MnMgO2 in P21/m, No. 11, shear strain of +2.25% between the [100] and [010] directions; PBEsol; magnetic moment per atom: 0.0 μ_B/atom
CuAgCo6 in C2/m, No. 12; WC; average DOS within approximately ±0.2 eV of the Fermi level: 1.226 states/eV per atom; spin polarization ratio near the Fermi energy: -75.38 %; largest single-site spin moment (m_max): 1.675 μB
C7H7Cl2CuN7 in P-1, No. 2, under 1.5 GPa pressure; r²SCAN+D3(BJ); magnetic moment per atom: 0.0 μ_B/atom
CoPt7 in I4/mmm, No. 139; r2SCAN (remark: not the ground state); volume: 15 Å³ per atom
Ba4Zr3TiO12 in P4/mmm; rigid-ion Morse (force field); volume: 14 Å³ per atom
InAgS2 in Amm2, No. 38; PBEsol; E_f: -0.3 eV/atom
In2CoFe4 in R-3m, No. 166; WC; magnetic moment per atom: 1.4 μ_B/atom
Pd3Co in P4/nmm, No. 129; PET-OMat-S (machine-learned potential); bulk modulus: 166 GPa